Simulation summary

When CdHgTe2 (R3m) (-1.5% uniaxial strain along [1-100], other dimensions held) is calculated with LDA, the E_strain is 1.649 meV per atom and the uniaxial tensile stress (negative in compression) is -1.059 GPa. When rhombohedral cadmium zinc sulfide CdZn₄S₅ (R3m, no. 160) (+2% uniaxial strain along [0001]) is calculated with PET-OMat-S (machine-learned potential), the E_strain is 2.782 meV per atom and the uniaxial tensile stress (negative in compression) is 2.122 GPa. When orthorhombic tungsten molybdenum oxide WMoO₆ (Cmcm, no. 63) (-1.5% biaxial strain in the (001) plane) is calculated with SevenNet-l3i5 (machine-learned potential), the E_strain is 7.419 meV per atom and the avg. in-plane stress (+ = tension) is -5.675 GPa. When hexagonal tungsten molybdenum selenide WMoSe₄ (P-6m2, no. 187) (+2.4% biaxial strain in the (0001) plane) is calculated with PET-OMAD-S+D3(BJ) (machine-learned potential), the E_strain is 15.87 meV per atom and the avg. in-plane stress (+ = tension) is 5.446 GPa. When orthorhombic hafnium zirconium titanium selenide HfZrTi₂Se₈ (Pmm2, no. 25) (-2% biaxial strain in the (001) plane) is calculated with PBEsol, the E_strain is 12.73 meV per atom and the avg. in-plane stress (+ = tension) is -4.536 GPa. We ran PBE on tetragonal KAg₂AsO₄ (I-42m, no. 121) (+3% uniaxial strain along [110], other dimensions held) and found that its E_strain is 3.056 meV per atom and its uniaxial tensile stress (negative in compression) is 2.191 GPa. We ran PBEsol on monoclinic yttrium scandium indium nitride YSc₂InN₄ (P2/m, no. 10) (+3% shear strain between [100] and [010]) and found that its E_strain is 4.490 meV per atom and its shear stress is 3.907 GPa. We ran MACE-MPA-0 (machine-learned potential) on Hf4AgCu (C2/m) (-1% uniaxial strain along [001]) and found that its E_strain is 0.822 meV per atom and its uniaxial tensile stress (negative in compression) is -1.332 GPa. We ran GFN1-xTB (tight binding) on orthorhombic SnSi₅Ge₆ (Pmm2, no. 25) (+1.5% uniaxial strain along [010]) and found that its E_strain is 1.630 meV per atom and its uniaxial tensile stress (negative in compression) is 1.428 GPa. We ran Stillinger-Weber (force field) on monoclinic Cd₅ZnSSe₅ (Cm, no. 8) (+2.4% uniaxial strain along [010], other dimensions held) and found that its E_strain is 4.848 meV per atom and its uniaxial tensile stress (negative in compression) is 2.424 GPa. We ran LDA on Sb3As (R-3m) (+3% biaxial strain in the (0001) plane) and found that its E_strain is 16.29 meV per atom and its avg. in-plane stress (+ = tension) is 2.958 GPa. When rhombohedral scandium orthoaluminate (R3m, no. 160) (+2% uniaxial strain along [11-20]) is calculated with rigid-ion Morse (force field), the E_strain is 2.721 meV per atom and the uniaxial tensile stress (negative in compression) is 4.185 GPa. We ran optB88-vdW on ZrNbC2 (R-3m) (-0.75% uniaxial strain along [0001]) (remark: doubtful: it includes the strain energy of another functional's geometry) and found that its E_strain is 1.558 meV per atom. When LiNbO3-type manganese metastannate (+2% biaxial strain in the (0001) plane) is calculated with PBEsol, the E_strain is 8.674 meV per atom and the avg. in-plane stress (+ = tension) is 5.912 GPa. We ran PBE on gallium monoarsenide (+3% uniaxial strain along [110]) and found that its E_strain is 6.318 meV per atom and its uniaxial tensile stress (negative in compression) is 2.785 GPa. When tetragonal WTeMo₂O₁₂ (P4, no. 75) (-1.5% biaxial strain in the (100) plane) is calculated with PBEsol, the E_strain is 5.904 meV per atom and the avg. in-plane stress (+ = tension) is -4.918 GPa.